First-principles data

Q: What does r²SCAN+rVV10 give for an isolated Cu adatom on Al(111) with 25% Ta in the top layer (remark: this method missed its lab check on metal adatoms; the added element's arrangement is assumed; one such structure, met by chance)?
A: The adsorption energy relative to the gas-phase atom after incorporation into or restructuring of the surface is -3.273 eV.

Task: estimate the DFT (r2SCAN) result for an In atom (neighbours O at 2.06, 2.08, 2.10, 2.16 and 2.32 Å; nearest metal In at 3.22 Å) in amorphous In-Ga oxide (In:Ga = 3:1) (defect-free, quenched sample 6) (remark: not checked against measurements; a learned potential made the glass).
Answer: initial-state In 1s binding energy relative to the average for indium in the defect-free film -0.26 eV

Task: estimate the DFT (r2SCAN) result for an O atom (bonded to 2 In and 2 Zn; 2.58 Å from the defect) at an O vacancy holding one H (charge -1; as H on metal; the missing O was bonded to 4 In; nearest metals In at 2.0 Å, In at 2.2 Å, In at 2.3 Å, In at 2.6 Å and Zn at 3.5 Å) in amorphous In-Zn-O with In:Zn = 2:1 (remark: not checked against measurements; a learned potential made the glass; it may ionize in a larger cell; metals trap two of the electrons, and in HSE06 such forms are almost never as stable as charge +1; without the cell's charged background, about 0.2 eV higher per unit of positive charge; with the core hole its sign may differ).
Answer: initial-state O 1s binding energy relative to the average for oxygen in the defect-free film -0.01 eV and defect-induced initial-state shift in the O 1s binding energy of the same atom 0.26 eV

Q: What does r²SCAN+rVV10 on rescaled rev-vdW-DF2 geometries give for one gallium atom incorporated on the scandium sublattice in the outermost plane of the scandium-terminated (010) face of ScSi (lattice parameters c < a < b) (remark: the same calculation in rev-vdW-DF2 missed its lab check on pure metals; run without spin, though it may be magnetic)?
A: The substitutional incorporation energy (Ga source: gaseous GaH3 minus 3/2 H2, Sc sink: crystalline Sc) is 0.63 eV.